TaNbSn in I4mm, #107 / PBEsol / stiffness matrix element C13 114.1 GPa / stiffness matrix element C33 301.5 GPa / stiffness matrix element C44 95.86 GPa / Hill-averaged Poisson ratio 0.281 / aggregate compressional wave velocity V$_{P}$ 4.992 km/s / transverse wave speed c$_{T}$ in a polycrystalline solid 2.756 km/s
Hf$_{2}$TaNi in P4/mmm, #123 / PBEsol / stiffness matrix element C13 148.4 GPa / stiffness matrix element C33 167.4 GPa / stiffness matrix element C44 77.81 GPa / Hill-averaged Poisson ratio 0.365 / aggregate compressional wave velocity V$_{P}$ 3.958 km/s / transverse wave speed c$_{T}$ in a polycrystalline solid 1.827 km/s